Calculations on AlNi6Si (P4/mmm) with OFR2 yield a magnetic moment of 0.1 μB per atom.

With DFT-r2SCAN, we obtain for Co2FeLu2 (Immm) a magnetic moment of 0.0 μB per atom.

With r2SCAN+rVV10, we obtain for S4Sb2Sr3Te2 (R-3m) a magnetic moment of 0.0 μB per atom.

Calculations on SSe7Si8 (P-1) with r2SCAN+D4 yield a magnetic moment of 0.0 μB per atom.